Computed values

r²SCAN run on SnGe₂Si in I4̄2d finished: mass density = 4.92 g cm⁻³, energy above the convex hull of competing phases = 38 meV atom⁻¹, E_coh = 3.88 eV atom⁻¹
r²SCAN+U run on CrHo₂O₅ in Pnma finished: mass density = 7.45 g cm⁻³
r²SCAN+rVV10 run on NbScSe₄ in P2/c finished: mass density = 5.27 g cm⁻³, energy above the convex hull of competing phases = 176 meV atom⁻¹, E_coh = 4.80 eV atom⁻¹, density of states at the Fermi level = 0.03 per eV per atom
r²SCAN run on TiCsTe₂ in R3̄m finished: mass density = 5.28 g cm⁻³, energy above the convex hull of competing phases = 105 meV atom⁻¹, E_coh = 3.49 eV atom⁻¹